Calculations on Zr₂Mn₂Zn₆CuHg [R3m] (1/1 SL) with r²SCAN yield a DOS near E_F (about ±0.4 eV) of 0.564 states/eV per atom, a spin polarization near the Fermi level of -58.58 % and a largest local magnetic moment (spin contribution) of 3.637 μ_B.

Calculations on barium strontium copper silicide (BaSrCu₆Si₂) [P4̄m2] (1/1 SL) with r²SCAN yield a DOS near E_F (about ±0.4 eV) of 0.402 states/eV per atom.

With LDA, we obtain for AgAu intermetallic [Pbcm] (2/2 SL) a DOS near E_F (about ±0.4 eV) of 0.297 states/eV per atom.

Calculations on Ti₄Sn₂CP [P3̄m1] (1/1 SL) with LDA yield a DOS near E_F (about ±0.4 eV) of 0.611 states/eV per atom.